Crystal & Symmetry & Functional & Calculated energy band gap [eV] & measured \\
\hline
Ba2OTe & P4/nmm & HSE06 & 1.42 & optical gap = 3.0 eV (approximate value) \\
BiInS2 & Pmc21 & HSE06 & 0.54 & - \\
Ir7Zn5B3 & Pmma & r²SCAN & 0.00 & - \\
Sr2Ni10H & Cmmm & r²SCAN & 0.00 & - \\